DFT results

* 180°-twisted (antiparallel) PtS2 bilayer whose stacking slides from AbC AcB to AbC BaC, biaxially strained by -4%, stacking written from the bottom layer up, anion sites capitalized: DFT (LDA) (remark: not checked against measurements) lattice constant (fixed at the monolayer value under this strain) 3.378 Å, change in the electrostatic potential rise from the vacuum below to the vacuum above -256.2 mV, switchable vertical polarization in 2D (half the absolute difference in areal dipole density between the two states) 1.134 pC/m, interlayer sliding barrier 23.24 meV per unit cell, lateral sliding barrier divided by the in-plane cell area 2.352 meV/Å^2, peak interlayer shear stress τ_max 624 MPa